Simulation summary

## unsupported (011) nanosheet comprising 6 cationic layers of orthorhombic Pca21-Hf0.5Zr0.5O2, polar axis along c, alternating Hf and Zr planes, 3 H2O adsorbed on each surface and 1 H⁺ transferred from the positive to the negative surface per 37 Å² cell
r2SCAN+rVV10 results
remark: not checked against measurements
spacing between cation layers 1 and 2 (counted from the polarization's positive face): 1.685 Å
spacing between cation layers 2 and 3 (counted from the polarization's positive face): 1.832 Å
spacing between cation layers 3 and 4 (counted from the polarization's positive face): 1.770 Å
spacing between cation layers 4 and 5 (counted from the polarization's positive face): 1.810 Å
spacing between cation layers 5 and 6 (counted from the polarization's positive face): 1.706 Å

## substrate-free ZrO2 film 2 cation layers thick, cut parallel to the (101) plane of the tetragonal P42/nmc crystal, indexed to lattice parameters 3.6, 3.6 and 5.2 Å, clean slab with relaxed in-plane lattice vectors, areas of the bulk-truncated slab
r2SCAN+rVV10 results
remark: not checked against measurements; the film left that phase as it relaxed, and what it became depends on the search
spacing between cation layers 1 and 2 (counted from the surface, mean of both faces): 3.064 Å

## unsupported 3-cation-layer HfO2 (201) slab cleaved from the antipolar Pbca phase, clean slab, indexed to a 10.0 × 5.2 × 5.0 Å bulk cell
r2SCAN+rVV10 results
remark: not checked against measurements; the film left that phase as it relaxed, and what it became depends on the search
spacing between cation layers 1 and 2 (counted from the surface, mean of both faces): 1.627 Å

## a free-standing (100) film of 6 cation layers cut from rutile (P42/mnm) TiO2, bare
r2SCAN+rVV10 results
remark: not checked against measurements
spacing between cation layers 1 and 2 (counted from the surface, mean of both faces): 2.238 Å
spacing between cation layers 2 and 3 (counted from the surface, mean of both faces): 2.338 Å
spacing between cation layers 3 and 4 (counted from the surface, mean of both faces): 2.267 Å